Crystal, Case, Theory, Remark, Result
free-standing (100) slab of polar orthorhombic (Pca21) ZrO2 with 6 cation layers, "polar axis c, 1×2 cell, bare, doped with 1 Ta for Zr and 1 N for O per 51 Å² cell, dopants in the outermost cation layer", r2SCAN+rVV10, not checked against measurements, energy of solution with monoclinic TaON as reactant and monoclinic ZrO2 as product -0.026 eV per Ta; change in vacuum-level offset upon doping (face nearer the dopants minus far face) -0.28 eV
free-standing (100) slab of polar orthorhombic (Pca21) HfO2 with 6 cation layers, "polar axis c, 1×2 cell, bare, doped with 1 Ta for Hf and 1 N for O per 51 Å² cell, dopants in the outermost cation layer", PBEsol on r2SCAN+rVV10 geometries, not checked against measurements, energy of solution with monoclinic TaON as reactant and monoclinic HfO2 as product -0.124 eV per Ta; change in vacuum-level offset upon doping (face nearer the dopants minus far face) -0.25 eV